DFT results

ωB97M-V//r2SCAN+rVV10 gives the reaction O-H* + SiMe3(NMe2) → O-SiMe3* + HNMe2 (SiMe3(NMe2) = (dimethylamino)trimethylsilane) on 2×1 reconstruction of Si(100) with one OH and one H coadsorbed on each dimer and OH at the same end of every dimer in a row (1.18 nm² periodic slab model) (remark: r2SCAN+rVV10 missed its lab check on barriers) an activation barrier (from the adsorbed state) of 0.49 eV and a transition-state energy (relative to the separated reactants) of -0.29 eV.

ωB97M-V//r2SCAN+rVV10 gives the reaction acetone → C3H6O(CH3)* (in which the surface's Si-C bond parts, with what it took from the surface in brackets) on methyl-terminated amorphous SiO2 with residual OH (2.8 Si-CH3 and 1.4 OH per nm²), a model of SiOCH (1.45 nm² periodic slab model) (remark: r2SCAN+rVV10 missed its lab check on barriers; one patch of a glass that a learned potential made; the slab may have a lower form) an activation barrier (from the adsorbed state) of 3.19 eV and a transition-state energy (relative to the separated reactants) of 2.35 eV.